First-principles data

With transition-state theory on RPBE with r2SCAN+rVV10's prefactor, we obtain for a single aluminum adatom on aluminum (111) with gold on a quarter of the top-layer lattice sites (remark: not checked against measurements; the added element's arrangement is assumed) a single-path hopping rate in the most favorable direction at 25 °C of 3.9e+09 s⁻¹, a single-path hopping rate in the most favorable direction at 100 °C of 1.6e+10 s⁻¹, a single-path hopping rate in the most favorable direction at 250 °C of 8.4e+10 s⁻¹ and a single-path hopping rate in the most favorable direction at 400 °C of 2.1e+11 s⁻¹.